DFT results

We ran r2SCAN on cubic TaRu₃ (space group Fm-3m) and found that its volume is 15 Å³ per atom.
When tetragonal Cs₂HgMnCl₆ (space group P4/mbm) is calculated with r2SCAN, the largest atomic moment is 4.39 μB, the magnetisation is 0.00 T and the lead of parallel spins over the best other order is -38 meV per magnetic atom.